DFT results

trigonal Ag2CoGe2Te5 (space group P-3, no. 147) | r2SCAN+rVV10 | E_f: -0.01 eV/atom
corundum (aluminium oxide) | r2SCAN+rVV10 | incompressibility: 259 GPa; vs measured: bulk modulus 257 GPa (corundum, 298 K, isothermal, K' fixed at 4)
triclinic CaMnO(SeO3) (space group P1, no. 1) | r2SCAN+U | cell volume per atom: 13.9 Å³ per atom
hexagonal Bi2O3 (bismuth trioxide) (space group P63, no. 173) | DFT (r2SCAN) | calculated bandgap: 2.71 eV; vs measured: Bi2O3 (α, monoclinic, P21/c): band gap 2.8 eV
triclinic SrFe2SiO5 (space group P-1, no. 2) | r2SCAN+U | total magnetic moment per atom: 0.00 μB/atom
monoclinic SrY2NiO5 (space group C2/c, no. 15) | r2SCAN+U | max. atomic moment: 1.62 μ_B | magnetisation μ0M: 0.00 T | E(lowest non-FM order) − E(FM): -39 meV per magnetic atom
(211)-oriented B2 strontium telluride surface | r2SCAN+rVV10 | surface energy per unit area: 0.49 J m⁻²
monoclinic Ta2VO7 (space group Cc, no. 9) | r2SCAN+U+rVV10 (remark: the magnetic order is undecided) | max. atomic moment: 0.79 μ_B | magnetisation μ0M: 0.10 T | E(lowest non-FM order) − E(FM): 0.0 meV per magnetic atom
monoclinic RuIrO3 (space group Pm, no. 6) | DFT (r2SCAN) | cell volume per atom: 11.0 Å³ per atom
monoclinic Ag2TiNbS4 (space group P21/m, no. 11) | r2SCAN+rVV10 | cell volume per atom: 19.3 Å³ per atom
monoclinic HfRuTaO7 (space group P21/c, no. 14) | r2SCAN+rVV10 | E_f: -2.61 eV/atom
tetragonal La2CoTiAsN3 (space group P4/nmm, no. 129) | DFT (r2SCAN) (remark: the magnetic order is undecided) | total magnetic moment per atom: 0.07 μB/atom